| Crystal | Symmetry | Case | Method | Remark | Result |
|---|---|---|---|---|---|
| Ta6AlSiC4 | P-6m2 | - | rev-vdW-DF2 | doubtful: it includes the strain energy of another functional's geometry | formation energy -0.65 eV per atom |
| AlGa2B3N6 | R3 | - | DFT (LDA) | - | mean electron effective mass 0.50 electron masses |
| Hf2AgSb3 | P-4m2 | - | PET-OMat-S (machine-learned potential) | - | lowest optical phonon at the zone centre (negative if imaginary) 53.86 cm⁻¹ |
| Al2GaIn2As5 | Cm | - | HSE06@PBE | - | calculated band gap 1.30 eV |
| Sn2CdZn3O8 | Pm | uniaxial strain ε = -1.2% along [001] | DFT (PBEsol) | - | longest distance from Cd to its first shell of neighbours 2.300 Å; mean transverse strain 0.312 % |
| LaHgAl3 | I4mm | - | SevenNet-0 (machine-learned potential) | without LO-TO splitting | highest zone-center phonon frequency 328 cm⁻¹ |
| Co8Mo3Ti | P-4m2 | - | DFT (PBEsol) | - | volume 11.6 Å³ per atom |
| Nb2AsP | Cm | uniaxial strain ε = -2% along [100] | DFT (PBE) | - | lattice constant a 11.83 Å; lattice constant b 3.418 Å; lattice constant c 6.868 Å; density 7.261 g/cm³; mean distance to the nearest neighbour 2.551 Å; shortest distance from Nb to its first shell of neighbours 2.510 Å |